Cr1 O6 Re1 (#123)
functional: DFT (r2SCAN)
calculated band-gap energy: 0.00 eV